ZnO, missing O atom (v_O), charge +1, spin 1/2, about C3v symmetry, nucleus: Zn with 3 O at 1.92 Å, 3.41 Å from the atom with the most spin | PBEsol on HSE06 geometries (remark: this charge is never the stable one) | zinc-67 nuclear quadrupole coupling constant (NQCC) 50.4 MHz | local spin population from Voronoi analysis 0.107 electrons